compound	case	functional	remark	⁹¹Zr nuclear quadrupole coupling constant (NQCC) [MHz]	ηQ
m-zirconium(IV) oxide	N_{O}-C_{O} associate, charge 0, spin 1/2, on the O site with 4 Zr at a mean 2.21 Å and the O site with 3 Zr at a mean 2.09 Å, about C1 symmetry, nucleus: Zr with 6 O at 2.07 to 2.31 Å and 1 C at 2.41 Å, 3.69 Å from the atom with the most spin	HSE	this charge is never the stable one; the sign means little, as η is near 1	-34.7	0.92